- CaPtAl4 (P2_1/m), lead substituting for aluminum (4-fold site), on 1 of 16 sublattice sites: hybrid DFT (HSE06) density of states N(E) averaged over approximately EF ± 0.4 eV 0.257 states/eV per atom
- ZrGaAl (Pnma), neutral aluminum-on-zirconium antisite, 24-site supercell: DFT-LDA density of states N(E) averaged over approximately EF ± 0.4 eV 0.391 states/eV per atom
- PVS4 (P-1), neutral vanadium vacancy, 36-site supercell: r²SCAN+D3(BJ) density of states N(E) averaged over approximately EF ± 0.4 eV 0.292 states/eV per atom
- HfTi2Ga2 (P4/mbm): hybrid DFT (HSE06) density of states N(E) averaged over approximately EF ± 0.4 eV 0.712 states/eV per atom, GH 90.65 GPa, VRH Young's modulus 220.4 GPa, C11 253.3 GPa, C12 62.60 GPa, C13 85.72 GPa
- TiRh3 (Pm-3m), zirconium substituting for titanium, 12.5% Zr doping: r²SCAN+SOC density of states N(E) averaged over approximately EF ± 0.4 eV 0.837 states/eV per atom
- Au4InSnSb2 (I4/mmm), Cd substituting for Au (next to 2 In, 2 Sb and 2 Sn), 1 in 16: r²SCAN-L density of states N(E) averaged over approximately EF ± 0.4 eV 0.462 states/eV per atom
- Y6As2Sb3Bi (P-1), neutral Bi-on-Sb antisite (site 1 of 2), 36-atom cell: DFT-LDA density of states N(E) averaged over approximately EF ± 0.4 eV 0.159 states/eV per atom
- Zn3Al (I4/mmm), In substituting for Al, 1 in 8: DFT (PBEsol) density of states N(E) averaged over approximately EF ± 0.4 eV 0.318 states/eV per atom
- SrY3In2 (Pmc2_1): hybrid DFT (HSE06) density of states N(E) averaged over approximately EF ± 0.4 eV 0.651 states/eV per atom
- WFeCo2 (P4/mmm), copper substituting for iron, on 1 of 8 sublattice sites: HSEsol (remark: doubtful: the cell isn't fully relaxed) density of states N(E) averaged over approximately EF ± 0.4 eV 0.319 states/eV per atom
- Nb3Ru (P4/mmm), neutral niobium vacancy (next to 4 Nb and 4 Ru), 32-site supercell: HISS density of states N(E) averaged over approximately EF ± 0.4 eV 0.559 states/eV per atom
- Ti3WSi8 (C222), neutral silicon vacancy (next to 5 Si, 3 Ti and 2 W), 24-site supercell: HSE12s+SOC density of states N(E) averaged over approximately EF ± 0.4 eV 0.319 states/eV per atom